compound, space group, case, theory, remark, result
orthorhombic Gd2Mn2Si5Ge, #38, -, PET-OMat-S (machine-learned potential), -, formation energy -0.48 eV/atom
orthorhombic Li2SiSSe2, #44, -, GGA-PBEsol, -, hole conductivity effective mass (directional harmonic mean) 0.710 m₀
tetragonal RuRh2Pd, #123, -, HSE, doubtful: it includes the strain energy of another functional's geometry, formation energy 0.03 eV/atom
hexagonal MoN2, #187, under 5 GPa pressure, rVV10, -, computed energy band gap 1.01 eV
InNi2Sn, P4/mmm, -, GGA-PBEsol, -, elastic modulus C13 114.4 GPa; elastic modulus C33 163.3 GPa; elastic modulus C44 39.90 GPa; direction-averaged Drude plasma frequency 5.921 eV; in-plane Drude plasma frequency 5.812 eV; unscreened plasma frequency along c 6.134 eV
rhombohedral Li2TlAsI6, #148, -, HSE, -, average volume per atom 38.3 Å3/atom
rhombohedral Au3VS3Se, #160, -, PBEsol+DMFT, -, highest long-lived on-site d-electron moment in the paramagnetic (PM) phase 0.101 μB; largest instantaneous d-shell moment m_inst 1.757 μB
orthorhombic Mg5CdHfO8, #71, -, r²SCAN+D3(BJ), doubtful: it includes the strain energy of another functional's geometry, formation energy -2.81 eV/atom